r2SCAN run on PtAu4Zn4 (I4/mmm) finished: calculated energy gap = 0.00 eV
r2SCAN run on tetragonal Cu₂BaP₂ (I4/mmm, No. 139), +3.6% biaxial strain parallel to (100) finished: mean atomic volume = 20.3 Å3/atom
PBEsol run on cubic GaZnIr₂ (Fm3̄m, No. 225) finished: cell length a = 6.006 angstrom, theoretical density = 15.92 g/cm3, average nearest-neighbor distance = 2.601 angstrom
TPSS run on InSb-I, +1.6% biaxial strain parallel to (110) finished: strain energy Es = 3.433 meV per atom, mean in-plane stress σ∥ (positive = tensile) = 1.177 GPa
HSE06 run on trigonal Mo₄Al₂Nb₃ (P3̄m1, No. 164) finished: formation energy = -0.13 eV/atom
r2SCAN run on tetragonal TaAgF₆ (P4₂/mcm, No. 132) finished: elastic stiffness constant C33 = 51.78 GPa, elastic stiffness constant C44 = 1.01 GPa, polycrystalline Poisson's ratio ν (Hill average) = 0.452
r²SCAN+SOC run on orthorhombic Pd₅Re (Cmmm, No. 65), -1.2% biaxial strain parallel to (001) finished: calculated energy gap = 0.00 eV
HSE06 run on Co4Ni5Pt (Amm2) (remark: doubtful: the cells may be in different spin or electronic states, so their differences needn't come from the stated change) finished: electronic DOS in a window of about ±0.2 eV centered on the Fermi energy = 0.234 states/eV per atom, spin polarization near the Fermi level = -7.39 %, maximum spin magnetic moment on a single atom = 2.265 μB